Calculated properties

Formula; Symmetry; Case; Functional; Remark; Substitution energy [eV]
ordered GaSe0.75S0.25; Pmc2_1, no. 26; P_Se center (site 3 of 3), 1 of 12 replaced; HSE06+D3(BJ); doubtful: it includes the strain energy of another functional's geometry; 1.98
La6PtSe5; C2/m; Sr substituting for La (site 1 of 2), 1 in 18; r2SCAN+SOC; doubtful: it includes the strain energy of another functional's geometry; 0.26
YInO3 (yttrium indate); P6_3cm, no. 185; Pb_In center, 1 of 6 replaced; r²SCAN; -; 2.68
PdTa; P4/nmm, no. 129; In_Pd center, 1 of 16 replaced; r²SCAN; -; 1.33
ordered Ba0.25Ca0.75Al2; P3m1, no. 156; Ti_Ca center (next to 12 Al, 3 Ba and 1 Ca), 1 of 9 replaced; HSE; doubtful: it includes the strain energy of another functional's geometry; 1.18
Pb2Se3Sn; P2/m, no. 10; I_Se center (site 3 of 4), 1 of 12 replaced; MACE-MPA-0 (machine-learned potential); -; 0.22
O6Sc2SrTi; Pmn2_1, no. 31; Na_Sr center, 1 of 4 replaced; GGA-PBEsol; -; 4.23
chalcopyrite zinc tin diphosphide; -; Lu_Sn center, 1 of 10 replaced; HSE; doubtful: it includes the strain energy of another functional's geometry; -0.45
Sr5BiAs2; Fmmm; Ge substituting for As, 1 in 8; r²SCAN; -; 1.82
AlRu4Ta3; P4/mmm, no. 123; Zn_Al center, 1 of 4 replaced; HSE; -; 1.22
ordered Ga0.8Al0.2Sb; F222, no. 22; Se_Sb center (site 3 of 3), 1 of 15 replaced; PET-OMAD-S (machine-learned potential); -; -0.45
La10O3Sn4; I4/mmm, no. 139; Bi_Sn center (9-fold site), 1 of 8 replaced; BEEF-vdW; doubtful: it includes the strain energy of another functional's geometry; -0.19
TiS3; P21/m; Al substituting for Ti, 1 in 8; SevenNet-0+D3(BJ) (machine-learned potential); -; 2.15
Fe8GaSc3; Cm, no. 8; Pt_Fe center (site 1 of 4), 1 of 24 replaced; GGA-PBEsol; doubtful: it relaxed to a cell whose proportions differ from the given one's by over 8%; -0.90
Al2OTi6; Fm-3m, no. 225; Pb_Ti center, 1 of 24 replaced; r2SCAN+SOC; doubtful: it includes the strain energy of another functional's geometry; 2.82
Cu3Pd2; C2/m, no. 12; Au_Pd center, 1 of 12 replaced; AM05; doubtful: it includes the strain energy of another functional's geometry; 0.17